DFT results

second transition state in the aqueous cleavage of the Ge-N bond of Ge(OH)3-NH2 (a cluster model of the oxidised surface of a nitride of Ge) by F⁻, 3 further explicit waters, etchant at 1 mol/L, associative path; at this point: H transfer; ωB97M-V/SMD//B3LYP-D4; Wiberg bond index of the Ge–N bond to the leaving group: 0.60; IAO atomic charge at the Ge centre: 1.73 e; IAO charge on the leaving N: -0.84 e
second transition state in the aqueous cleavage of the Ge-N bond of Ge(OH)3-NH2 (a cluster model of the oxidised surface of a nitride of Ge) by OH⁻, 3 further explicit waters, etchant at 1 mol/L, associative path; at this point: H transfer; ωB97M-V/SMD//B3LYP-D4; Wiberg bond index of the Ge–N bond to the leaving group: 0.59; IAO atomic charge at the Ge centre: 1.68 e; IAO charge on the leaving N: -0.85 e
the intermediate in the aqueous cleavage of the Ge-N bond of Ge(OH)3-NHGeH3 (a cluster model of germanium oxynitride) by HCl, 3 further explicit waters, etchant at 1 mol/L, its parts already together, associative path; at this point: adduct; ωB97M-V/SMD//B3LYP-D4; Wiberg bond index of the Ge–N bond to the leaving group: 0.53; IAO atomic charge at the Ge centre: 1.59 e; IAO charge on the leaving N: -0.85 e; bond order (Wiberg) of the new Ge–Cl linkage: 0.56
second transition state in the aqueous cleavage of the Ge-N bond of Ge(OH)3-NHGe(OH)3 (a cluster model of the oxidised surface of a nitride of Ge) by water, 3 further explicit waters, in pure water, associative path; at this point: 2 H transfers; ωB97M-V/SMD//B3LYP-D4; Wiberg bond index of the Ge–N bond to the leaving group: 0.55; IAO atomic charge at the Ge centre: 1.72 e; IAO charge on the leaving N: -0.89 e
the second transition state in the aqueous cleavage of the Ge-N bond of Ge(OH)3-NHGeH3 (a cluster model of germanium oxynitride) by OH⁻, 3 further explicit waters, etchant at 1 mol/L, associative path; at this point: H transfer; ωB97M-V/SMD//B3LYP-D4; Wiberg bond index of the Ge–N bond to the leaving group: 0.62; IAO atomic charge at the Ge centre: 1.67 e; IAO charge on the leaving N: -0.92 e
first intermediate in the aqueous cleavage of the Ge-N bond of Ge(OH)3-NHGe(OH)3 (a cluster model of the oxidised surface of a nitride of Ge) by water, 3 further explicit waters, in pure water, associative path; at this point: adduct; ωB97M-V/SMD//B3LYP-D4; Wiberg bond index of the Ge–N bond to the leaving group: 0.53; IAO atomic charge at the Ge centre: 1.71 e; IAO charge on the leaving N: -0.89 e